First-principles data

Calculations on the metathesis reaction SiCl4 + SiH4 → SiHCl3 + SiH3Cl in the gas phase with ωB97X-D3(BJ) yield an activation entropy at 298 K and 1 bar (from separated reactants, singlet path) of -125.9 J/(mol K) and a zero-point contribution to the activation enthalpy (from separated reactants, singlet path) of 7.3 kJ/mol.
Calculations on the gas-phase reaction RuO4 + SiF(OSiH3)3 → RuO3(OSi(OSiH3)3)F (second reactant: a molecular model of a fluoride; surface modeled: silica) with ωB97X-D3(BJ) yield an activation entropy at 298 K and 1 bar (from separated reactants, singlet path) of -182.5 J/(mol K) and a zero-point contribution to the activation enthalpy (from separated reactants, singlet path) of 3.6 kJ/mol.
With ωB97X-D3(BJ), we obtain for the metathesis reaction GeH4 + AlCl3 → GeH3Cl + AlHCl2 in the gas phase an activation entropy at 298 K and 1 bar (from separated reactants, singlet path) of -127.3 J/(mol K) and a zero-point contribution to the activation enthalpy (from separated reactants, singlet path) of 5.3 kJ/mol.
With ωB97X-D3(BJ), we obtain for the gas-phase reaction WCl5 + Si(OH)(OSiH3)3 → W(OSi(OSiH3)3)Cl4 + HCl (second reactant: a molecular model of a lone silanol; surface modeled: silica) an activation entropy at 298 K and 1 bar (from separated reactants, doublet path) of -217.4 J/(mol K) and a zero-point contribution to the activation enthalpy (from separated reactants, doublet path) of -7.1 kJ/mol.
With ωB97X-D3(BJ), we obtain for the gas-phase reaction Hf(N(CH3)2)3Cp + cyclo[CH2SiH2CH2SiH2] → Hf(CH2SiH2CH2SiH2N(CH3)2)(N(CH3)2)2Cp (second reactant: a molecular model of a carbosilane ring of two Si; surface modeled: a low-k organosilicate) (remark: another of the model's groups binds in the highest saddle, which may lie too low) an activation entropy at 298 K and 1 bar (from separated reactants, singlet path) of -244.1 J/(mol K) and a zero-point contribution to the activation enthalpy (from separated reactants, singlet path) of 16.4 kJ/mol.
Calculations on the gas-phase abstraction Pt(CH3)2(cod) + OH → Pt(cyclo[CH2CH2CHCHCH2CHCHCH])(CH3)2 + H2O (cod: 1,5-cyclooctadiene) with ωB97X-D3(BJ) yield an activation entropy at 298 K and 1 bar (from separated reactants, doublet path) of -135.3 J/(mol K) and a zero-point contribution to the activation enthalpy (from separated reactants, doublet path) of -3.9 kJ/mol.
Calculations on the abstraction Si2H6(g) + H(g) → SiH3SiH2(g) + H2(g) with ωB97X-D3(BJ) yield an activation entropy at 298 K and 1 bar (from separated reactants, doublet path) of -73.0 J/(mol K) and a zero-point contribution to the activation enthalpy (from separated reactants, doublet path) of -2.8 kJ/mol.
With ωB97X-D3(BJ), we obtain for the reaction of AlH(CH3)2 with N2H4 to form AlH(NH2NH)(CH3) and CH4 in the gas phase an activation entropy at 298 K and 1 bar (from separated reactants, singlet path) of -167.2 J/(mol K) and a zero-point contribution to the activation enthalpy (from separated reactants, singlet path) of -2.7 kJ/mol.
Calculations on the gas-phase reaction Hf(CH3O)(MeCp)2(CH3) + cyclo[OSiH2OSiH2] → Hf(OSiH2OSiH2CH3)(CH3O)(MeCp)2 (second reactant: a molecular model of a siloxane ring of two Si; surface modeled: silica) with ωB97X-D3(BJ) yield an activation entropy at 298 K and 1 bar (from separated reactants, singlet path) of -198.2 J/(mol K) and a zero-point contribution to the activation enthalpy (from separated reactants, singlet path) of 6.4 kJ/mol.
Calculations on the gas-phase silylation RuCl2(CO)3 + SiH4 → Ru(SiH3)Cl(CO)3 + HCl with ωB97X-D3(BJ) yield an activation entropy at 298 K and 1 bar (from separated reactants, singlet path) of -145.5 J/(mol K) and a zero-point contribution to the activation enthalpy (from separated reactants, singlet path) of -0.9 kJ/mol.
With ωB97X-D3(BJ), we obtain for the gas-phase conversion of RhCl(CO)2 to Rh(SiH3)(CO)2 via silylation by SiH4 with release of HCl an activation entropy at 298 K and 1 bar (from separated reactants, singlet path) of -140.8 J/(mol K) and a zero-point contribution to the activation enthalpy (from separated reactants, singlet path) of -3.5 kJ/mol.
With ωB97X-D3(BJ), we obtain for the gas-phase reaction Si(CH3)3(OCH3) + SiH3OH → Si(CH3)3(OSiH3) + CH3OH (second reactant: a molecular model of a lone silanol, in its smallest model; surface modeled: silica) an activation entropy at 298 K and 1 bar (from separated reactants, singlet path) of -186.1 J/(mol K) and a zero-point contribution to the activation enthalpy (from separated reactants, singlet path) of 4.4 kJ/mol.
With ωB97X-D3(BJ), we obtain for WO2Cl2 + CH4 → W(CH3O)(OH)Cl2 (addition, gas phase) an activation entropy at 298 K and 1 bar (from separated reactants, singlet path) of -128.2 J/(mol K) and a zero-point contribution to the activation enthalpy (from separated reactants, singlet path) of 1.4 kJ/mol.
With ωB97X-D3(BJ), we obtain for the gas-phase reaction HfI4 + Si(CH3)(OSiH3)3 → Hf(CH3)I3 + SiI(OSiH3)3 (second reactant: a molecular model of a methyl; surface modeled: a low-k organosilicate) (remark: another of the model's groups binds in the highest saddle, which may lie too low) an activation entropy at 298 K and 1 bar (from separated reactants, singlet path) of -217.8 J/(mol K) and a zero-point contribution to the activation enthalpy (from separated reactants, singlet path) of 3.0 kJ/mol.
Calculations on the gas-phase oxidative addition Pt(CH3)2(cod) + H2O → PtH(CH3)2(cod)(OH) (cod: 1,5-cyclooctadiene) with ωB97X-D3(BJ) yield an activation entropy at 298 K and 1 bar (from separated reactants, singlet path) of -144.3 J/(mol K) and a zero-point contribution to the activation enthalpy (from separated reactants, singlet path) of 1.0 kJ/mol.
Calculations on the gas-phase oxygen transfer MoOCl4 + CO → MoCl4 + CO2 with ωB97X-D3(BJ) yield an activation entropy at 298 K and 1 bar (from separated reactants, singlet path) of -152.3 J/(mol K) and a zero-point contribution to the activation enthalpy (from separated reactants, singlet path) of 6.6 kJ/mol.
With ωB97X-D3(BJ), we obtain for the gas-phase insertion pathway from SiCl4 + SiF2 to SiCl3SiClF2 an activation entropy at 298 K and 1 bar (from separated reactants, singlet path) of -156.7 J/(mol K) and a zero-point contribution to the activation enthalpy (from separated reactants, singlet path) of 3.2 kJ/mol.
Calculations on the gas-phase silylation Ta((CH3)3CN)(N(CH3)2)3 + SiH4 → Ta((CH3)3CN)(N(CH3)2)2(SiH3) + HN(CH3)2 with ωB97X-D3(BJ) yield an activation entropy at 298 K and 1 bar (from separated reactants, singlet path) of -127.8 J/(mol K) and a zero-point contribution to the activation enthalpy (from separated reactants, singlet path) of -0.6 kJ/mol.
Calculations on the gas-phase ligand exchange Ru(Me-amd)2(CO)2 + SiH2Cl2 → Ru(Me-amd)Cl(CO)2 + SiH2ClN(C(CH3)(NCH3))(CH3) (Me-amd: N,N'-dimethylacetamidinate) with ωB97X-D3(BJ) yield an activation entropy at 298 K and 1 bar (from separated reactants, singlet path) of -219.6 J/(mol K) and a zero-point contribution to the activation enthalpy (from separated reactants, singlet path) of 10.0 kJ/mol.
Calculations on the reaction of MoOCl4 with HI to form MoOCl3I and HCl in the gas phase with ωB97X-D3(BJ) yield an activation entropy at 298 K and 1 bar (from separated reactants, singlet path) of -143.3 J/(mol K) and a zero-point contribution to the activation enthalpy (from separated reactants, singlet path) of 0.2 kJ/mol.
With ωB97X-D3(BJ), we obtain for the gas-phase reaction RuO4 + SiF(OH)(OSiH3)2 → RuO3(OSiF(OSiH3)2)(OH) (second reactant: a molecular model of a silanol beside a fluoride; surface modeled: silica) an activation entropy at 298 K and 1 bar (from separated reactants, singlet path) of -176.6 J/(mol K) and a zero-point contribution to the activation enthalpy (from separated reactants, singlet path) of -4.2 kJ/mol.
Calculations on the gas-phase abstraction Ir(acac)(CO)2 + Cl → Ir(CH3C(O)CHC(CH2)O)(CO)2 + HCl (acac: acetylacetonate) with ωB97X-D3(BJ) yield an activation entropy at 298 K and 1 bar (from separated reactants, doublet path) of -110.4 J/(mol K) and a zero-point contribution to the activation enthalpy (from separated reactants, doublet path) of -18.4 kJ/mol.
With ωB97X-D3(BJ), we obtain for the gas-phase reaction CH3C(O)OH + SiH(OSiH3)3 → H2 + Si(OSiH3)3(OC(O)(CH3)) (second reactant: a molecular model of a hydride; surface modeled: silica) an activation entropy at 298 K and 1 bar (from separated reactants, singlet path) of -192.0 J/(mol K) and a zero-point contribution to the activation enthalpy (from separated reactants, singlet path) of -2.4 kJ/mol.
With ωB97X-D3(BJ), we obtain for the metathesis reaction WOCl4 + SiH2Cl2 → WH(O)Cl3 + SiHCl3 in the gas phase an activation entropy at 298 K and 1 bar (from separated reactants, singlet path) of -177.4 J/(mol K) and a zero-point contribution to the activation enthalpy (from separated reactants, singlet path) of 4.3 kJ/mol.
Calculations on the gas-phase reaction SiCl(CH3)3 + Si(OSiH3)3 → Si(CH3)3 + SiCl(OSiH3)3 (second reactant: a molecular model of an E′ centre, which is a threefold Si with an unpaired electron; surface modeled: silica) with ωB97X-D3(BJ) yield an activation entropy at 298 K and 1 bar (from separated reactants, doublet path) of -214.5 J/(mol K) and a zero-point contribution to the activation enthalpy (from separated reactants, doublet path) of 6.7 kJ/mol.
Calculations on the formation of [IrH2(acac)(CO)2] by gas-phase oxidative addition of H2 to [Ir(acac)(CO)2] (acac: acetylacetonate) with ωB97X-D3(BJ) yield an activation entropy at 298 K and 1 bar (from separated reactants, singlet path) of -104.8 J/(mol K) and a zero-point contribution to the activation enthalpy (from separated reactants, singlet path) of 9.1 kJ/mol.
Calculations on the reaction of MoF6 with HI to form MoF5I and HF in the gas phase with ωB97X-D3(BJ) yield an activation entropy at 298 K and 1 bar (from separated reactants, singlet path) of -134.0 J/(mol K) and a zero-point contribution to the activation enthalpy (from separated reactants, singlet path) of 1.9 kJ/mol.
With ωB97X-D3(BJ), we obtain for the gas-phase abstraction Pt(CH3)2(cod) + CH3 → Pt(CH2)(CH3)(cod) + CH4 (cod: 1,5-cyclooctadiene) an activation entropy at 298 K and 1 bar (from separated reactants, doublet path) of -132.2 J/(mol K) and a zero-point contribution to the activation enthalpy (from separated reactants, doublet path) of -2.7 kJ/mol.
Calculations on MoO2Cl2 + H2 → MoH(O)(OH)Cl2 (addition, gas phase) with ωB97X-D3(BJ) yield an activation entropy at 298 K and 1 bar (from separated reactants, singlet path) of -111.4 J/(mol K) and a zero-point contribution to the activation enthalpy (from separated reactants, singlet path) of 10.5 kJ/mol.
Calculations on the gas-phase insertion pathway from SiHCl3 + SiF2 to SiHF2SiCl3 with ωB97X-D3(BJ) yield an activation entropy at 298 K and 1 bar (from separated reactants, singlet path) of -160.8 J/(mol K) and a zero-point contribution to the activation enthalpy (from separated reactants, singlet path) of 1.5 kJ/mol.
With ωB97X-D3(BJ), we obtain for the gas-phase addition MoO2Cl2 + SiH4 → MoO(SiH3)(OH)Cl2 an activation entropy at 298 K and 1 bar (from separated reactants, singlet path) of -140.3 J/(mol K) and a zero-point contribution to the activation enthalpy (from separated reactants, singlet path) of 0.3 kJ/mol.
Calculations on the gas-phase reaction Hf(CH3)2Cp2 + cyclo[OSiH2OSiH2] → Hf(OSiH2OSiH2CH3)(CH3)Cp2 (second reactant: a molecular model of a siloxane ring of two Si; surface modeled: silica) with ωB97X-D3(BJ) yield an activation entropy at 298 K and 1 bar (from separated reactants, singlet path) of -203.4 J/(mol K) and a zero-point contribution to the activation enthalpy (from separated reactants, singlet path) of 12.6 kJ/mol.